Computed values

| formula | space group | system | method | remark | result |
|---|---|---|---|---|---|
| Rb2NaHgF6 | Fm-3m | silver-on-mercury substitution, 1/4 substitution | PBEsol | - | substitution energy 0.20 eV |
| η-AuSn4 | Ccce | (010) surface, 11.7 Å film | PBEsol | - | work function 4.08 eV |
| CoO (10-10) | P63mc | film thickness 9.3 Å | PBEsol | not the ground state | largest spin moment on one atom 1.907 μB |
| Zr2TiIr2In3 | Amm2 | (010) surface, 6.4 Å film | r2SCAN | - | density of states within about 0.2 eV of the Fermi level 0.821 states/eV per atom |
| La2Cu3Al (10-10) | P63/mmc | film thickness 9.6 Å | vdW-DF2 | - | work function 1.92 eV |
| LaCoPoO6 | P312 | (11-20) surface, 5.2 Å film | PBEsol+SOC | - | ionization energy 5.87 eV |
| BeZn2STe2 | P63mc | (10-10) surface, 6.9 Å film | r2SCAN | - | ionization energy 5.30 eV |
| BaCo3NiO8 | R-3m | Cu substituting for Ni, 1 in 4 | HSE06 | - | net spin moment of the cell 7 μB; largest spin moment on one atom 1.049 μB |